DFT results

formula; symmetry; theory; reflectivity at 450 nm [%]; reflectivity at 550 nm [%]; reflectivity at 633 nm [%]; reflectivity at 650 nm [%]
Bi3Y6Sb2Te; C2/m, #12; r²SCAN+rVV10; 39; 39; 39; 39
InCuPtNi; F-43m, #216; r²SCAN; 51; 59; 59; 59
Sr3Au2In7; R-3m; r²SCAN; 58; 65; 70; 70
Al2Y5As; I4/mcm, #140; r²SCAN; 39; 47; 53; 54
CoFeB; Fmmm, #69; r²SCAN; 53; 52; 56; 57
Sn4Zn3PtBa2; P-4m2, #115; r²SCAN; 53; 58; 54; 53
Zn2Au3Pd; C2/m, #12; r²SCAN; 57; 66; 74; 75
Rh6Sn3B2Bi2; P-62m, #189; r²SCAN; 47; 46; 51; 53
La2MgNi3P4; P-4m2; r²SCAN; 45; 42; 44; 45
Zr3TiRh4; P4/mmm; r²SCAN; 44; 47; 53; 54
InCoLa3; C2/m, #12; r²SCAN; 57; 58; 58; 58
La6SbP2Se3; C2/m, #12; r²SCAN+rVV10; 28; 26; 20; 19
GaIr2Sc; P4/mmm, #123; r²SCAN; 51; 50; 52; 51
PtY2Ge6; Amm2, #38; r²SCAN; 54; 57; 59; 58
SrHgCd; P-6m2; r²SCAN; 57; 60; 65; 67
Pd4Te; Fdd2, #43; r²SCAN; 51; 58; 58; 58